DFT results

Formula	Symmetry	Case	Method	Remark	Result
fluorite-type PtSn₂	-	ε_biax = +1.2% in the (110) plane	optB88-vdW	-	electronic density of states near the Fermi level (within about 0.2 eV) 0.401 states/eV per atom; average Fermi velocity 8.553 10⁵ m/s; strain energy per atom 2.348 meV atom⁻¹; average of the two in-plane principal stresses (tension taken as positive) 1.167 GPa
CuNi₂InSb	P3m1, no. 156	-	MS-PBEl	-	electronic density of states near the Fermi level (within about 0.2 eV) 0.358 states/eV per atom
B2 ScZn	Pm-3m	-	DFT-r2SCAN	-	electronic density of states near the Fermi level (within about 0.2 eV) 0.769 states/eV per atom; intraband plasma frequency ωp (isotropic average) 4.746 eV; ρ0λ averaged over transport directions 10.64 10⁻¹⁶ Ω m²
B2 PdAl	Pm-3m	-	DFT-PBEsol	doubtful: the cell isn't fully relaxed	electronic density of states near the Fermi level (within about 0.2 eV) 0.474 states/eV per atom; average Fermi velocity 5.849 10⁵ m/s
Au3AgZn4	R-3m	at 10 GPa	r²SCAN+SOC	-	electronic density of states near the Fermi level (within about 0.2 eV) 0.224 states/eV per atom
BaPdCuGa	R3m	+3% biaxial strain in the (0001) plane, other dimensions held	DFT-PBEsol	-	electronic density of states near the Fermi level (within about 0.2 eV) 0.602 states/eV per atom; average Fermi velocity 5.016 10⁵ m/s; strain energy per atom 21.54 meV atom⁻¹; average of the two in-plane principal stresses (tension taken as positive) 4.792 GPa
ordered Ga₁.₅Al₀.₅PBi	P3m1, no. 156	-	r²SCAN+rVV10	-	electronic density of states near the Fermi level (within about 0.2 eV) 0.093 states/eV per atom
VAl	P21/m	on the lattice of NbAl	SCAN+rVV10	-	electronic density of states near the Fermi level (within about 0.2 eV) 0.662 states/eV per atom; average Fermi velocity 2.741 10⁵ m/s
Mg3AgCu2	P-3m1	-	DFT-PBEsol	-	electronic density of states near the Fermi level (within about 0.2 eV) 0.305 states/eV per atom; GH 32.84 GPa; Young's modulus E in the Hill approximation 86.02 GPa; elastic stiffness c11 138.4 GPa; elastic stiffness c12 53.68 GPa; elastic stiffness c13 33.92 GPa
ScIrSn	F4̄3m, no. 216	-	WC	-	electronic density of states near the Fermi level (within about 0.2 eV) 1.155 states/eV per atom; average Fermi velocity 3.196 10⁵ m/s
L12 ZrPt₃	-	ε_biax = -1.5% in the (001) plane	DFT-r2SCAN	-	electronic density of states near the Fermi level (within about 0.2 eV) 0.134 states/eV per atom; strain energy per atom 8.894 meV atom⁻¹; average of the two in-plane principal stresses (tension taken as positive) -6.037 GPa
ordered LaAs₀.₇₅Sb₀.₂₅	Cmmm, no. 65	-	DFT-HSE06	-	electronic density of states near the Fermi level (within about 0.2 eV) 0.049 states/eV per atom